Computed values

MgAg12Ga3 (space group P4/mmm); r2SCAN meta-GGA; ΔE_f: -0.01 eV per atom